Compound & System & Functional & Remark & Result \\
\hline
clean RuAl(110) surface & surface Ru atom (bonded to 6 Al and 4 Ru, and to S and O of the adsorbate; 0.1 Å above the adsorbate-free surface's top heavy atom) beside reacted SOCl2 (split into OS (on Al and Ru) and 2 × Cl (on Al and Ru)), coverage 1.00 per nm² & r2SCAN on r2SCAN+rVV10 geometries & other products may be lower & Q_Bader of Ru (ground state) -1.24 e; atoms-in-molecules (AIM) charge on Ru with the core vacancy present and its charge counted -1.18 e \\
bare Ru(0001) & surface Ru atom (bonded to 9 Ru, and to F of the adsorbate; level with the adsorbate-free surface's top heavy atom; one of 4 alike) beside intact adsorbed MoF6, coverage 0.99 per nm² & r2SCAN on r2SCAN+rVV10 geometries & at best metastable, as a reacted form is lower & Q_Bader of Ru (ground state) 0.18 e; atoms-in-molecules (AIM) charge on Ru with the core vacancy present and its charge counted -0.11 e; range of initial-state Ru 3d5/2 core-level shifts among like atoms (max − min) 0.08 eV \\